Simulation summary

compound & symmetry & system & method & E$_{strain}$ [meV per atom] & average in-plane normal stress (+ tensile, − compressive) [GPa] \\
\hline
rhombohedral NiO & No. 166 & +2.4% biaxial strain in the (11-20) plane, other dimensions held & MACE-MPA-0 (machine-learned potential) & 16.48 & 11.20 \\